Q: What does r2SCAN give for CrBi7Si8O28 (space group P1)?
A: The mean atomic volume is 13.1 Å3/atom.

Task: estimate the r2SCAN+rVV10 result for InBiSe3 (space group R3m).
Answer: bulk modulus B 35 GPa